First-principles data

N interstitial at the coincidence-site-lattice interface between IrAl(110) and O-terminated α-SiO2(0001) (quartz), area per solute 1.27 nm², supercell with 10:6 surface cells, rotation angle 0°, in-plane strains in SiO2 of 1.4% and -0.6% | DFT-r2SCAN (remark: not checked against measurements; an idealized interface, with no sites tried inside the SiO2; the partner has distorted; the host has moments that may be an artifact; the conductor would break within itself first; the fracture surfaces are metastable; the bare oxygen-rich face may have a lower form) | E_seg^FS, interstitial solute from bulk IrAl to the IrAl fracture surface (negative = bound) -4.37 eV